Crystal, System, Method, Bond length averaged over the stretching bonds [Å]
(101) surface of α-cristobalite SiO2 with 4.9 Q³ silanols/nm², "band of the O-H stretch of hydrogen-bonded OH bonded to Ge (mixed with the O-H stretch of hydrogen-bonded OH bonded to Si; the lower in wavenumber of 2 such; one mode per cell) at the reacting site before the step Ge-O-H* + HfCl4 → Ge-O-HfCl3* + HCl (earlier: GeCl4 binds at O-H and loses Cl as HCl, then H2O replaces the grafted group's Cl with OH, releasing HCl (three times)), 1.6 nm² cell", DFT (PBEsol), 1.009